## Cu2MgY in P63/mmc, no. 194
MACE-MPA-0 (machine-learned potential) results
formation energy: -0.22 eV/atom

## AlCoRuV in P4mm, no. 99
mBEEF results
formation energy: -0.62 eV/atom

## Co7Cu in Fm-3m, no. 225
BEEF-vdW results
formation energy: 0.08 eV/atom

## CoSiTa in F-43m, no. 216
mBEEF results
formation energy: -0.59 eV/atom

## AgFe3Ti8 in P4/mmm, no. 123
PBEsol results
formation energy: -0.23 eV/atom

## AsGa3Te3 in R3m, no. 160
PBEsol results
formation energy: 0.07 eV/atom

## Pt2S3Se3Sn in P3m1, no. 156
vdW-DF-C09 results
formation energy: -0.42 eV/atom

## S2Sc2Te in Immm, no. 71
r2SCAN results
formation energy: -1.94 eV/atom